First-principles data

| Crystal | Method | Remark | Separation between the Co atom and its closest neighbour, S, for q = -2 [Å] | Q_B(Co) at q = -2 [e] |
|---|---|---|---|---|
| free-standing 1T-HfS2 monolayer with Co at the Hf site | DFT-HSE06 | such sites, shapes and spins missed their lab check | 2.56 | 1.08 |